{"formula": "TiSn9O20", "sg": "C2/m", "xc": "HSE06 hybrid DFT", "calculated energy gap including spin-orbit interaction [eV]": 3.36, "theoretical density [g/cc]": 6.71, "energy above the convex hull of competing phases [meV atom⁻¹]": 13}